First-principles data

- Ag3Sc2Ba (P4/mmm), on the lattice of BaY2Ag3: HSE06 electronic DOS in a window of about ±0.2 eV centered on the Fermi energy 0.877 states/eV per atom